SnCuPtPd [I$\bar{4}$m2] / DFT-r2SCAN / rigidity modulus: 46.2 GPa / Young's modulus: 128 GPa / negative ratio of transverse to axial strain: 0.38 / ρ: 13 g/cm^3 / hydrostatic bulk modulus: 177 GPa / universal elastic anisotropy (A$_U$): 0.71
C13H15N3O2S [P-1] / r²SCAN+rVV10 / mean Bader atomic volume of carbon: 10.0 Å³ / mean Bader atomic volume of hydrogen: 5.9 Å³ / mean Bader atomic volume of oxygen: 17.6 Å³ / mean Bader atomic volume of nitrogen: 18.5 Å³ / mean Bader atomic volume of sulfur: 5.5 Å³